| Crystal | Symmetry | System | Theory | Remark | Result |
|---|---|---|---|---|---|
| wurtzite GaN | - | Mg-for-Ga substitution next to a N monovacancy, M_tot = 0 μ_B at q = +2, M_tot = 1 μ_B at q = +1 | HSE06 + one-dimensional multiphonon theory | one charge is never the lowest (negative U); such values missed their lab check badly, and real capture can be far faster | hole capture cross-section σp at room temperature via direct multiphonon emission, defect charge q = +1 before capture 1.2e-17 cm²; hole capture cross-section σp at 150 K via direct multiphonon emission, defect charge q = +1 before capture 3.2e-18 cm²; hole capture cross-section σp at 450 K via direct multiphonon emission, defect charge q = +1 before capture 2e-17 cm²; direct multiphonon rate coefficient for hole capture at room temperature into the defect with initial charge q = +1 1.2e-10 cm³/s; Ea of the hole-capture cross-section σp(T) around 300 K (initial charge state q = +1) 0.04 eV |
| o-HfO₂ | Pca2₁, no. 29 | W-for-Hf substitution, M_tot = 1 μ_B at q = -3, M_tot = 0 μ_B at q = -4 | DD-r2SCAN + one-dimensional multiphonon theory with HSE06 coupling | the repulsion is overstated; such values missed their lab check badly, and real capture can be far faster | direct NMP electron capture cross section, 300 K, charge state -3 1.3e-19 cm² |
| monoclinic Ga₂O₃ | - | vanadium-for-Ga substitution, Ga sublattice position coordinated by 6 O atoms, mean separation 2.00 Å, total spin magnetization 0 μB (charge state +2), 1 μB (charge state +1), metastable state of the +2 defect | DD-r2SCAN + one-dimensional multiphonon theory with HSE06 coupling | the host also self-traps holes; other routes probably dominate; the repulsion is overstated; such values missed their lab check badly, and real capture can be far faster | hole capture cross-section σp at room temperature via direct multiphonon emission, defect charge q = +1 before capture 9.4e-22 cm² |
| α-Al2O3 | R-3c | Re on Al's site, net spin 2 μB at charge 0 and 1 μB at charge -1 | r2SCAN + one-dimensional multiphonon theory with HSE06 coupling | a lower electronic state was found; the carrier changes its orbital on the way; from an extrapolated curve; other routes probably dominate; such values missed their lab check badly, and real capture can be far faster | direct NMP electron capture cross section, 300 K, charge state 0 5.8e-20 cm² |